Simulation summary

formula	method	log10 of the forward reaction rate per site in s⁻¹ at unit coverages and 200 °C	log10 of the forward reaction rate per site in s⁻¹ at unit coverages and 300 °C	log10 of the forward reaction rate per site in s⁻¹ at unit coverages and 400 °C	log₁₀(k_−1/s⁻¹), reverse step, per site with θ = 1 for each reacting adsorbate, T = 300 °C
step in which adsorbed CHCHCH and adsorbed O react to give adsorbed CHCHC and adsorbed OH on Rh(100)	harmonic transition-state theory on RPBE//rev-vdW-DF2	5.0	6.3	7.2	7.6